| Crystal | Space group | Functional | me* [m₀] |
|---|---|---|---|
| MnTlLiBr6 | #149 | r2SCAN+U+rVV10 | 0.27 |
| NdBO3 | P-1 | r2SCAN | 2.80 |
| Ba2HfZrS6 | Fm-3m | r2SCAN+rVV10 | 0.29 |
| VAlCa2O6 | #14 | r2SCAN | 1.80 |